DFT results

formula  system  theory  remark  ΔE_ads relative to the clean surface (positive = weaker adsorption) [eV]
SiH3SiH2 adsorbed on the Rh(211) surface with 1.7 preadsorbed acetylacetonate ligands per nm²  1.78 nm² cell, acac: acetylacetonate  RPBE//rev-vdW-DF2  the same calculation in rev-vdW-DF2 missed its lab check on clean surfaces; an adsorbed state may be short-lived; the clean surface was searched harder than the layer; the clean surface's cell may differ in width  1.06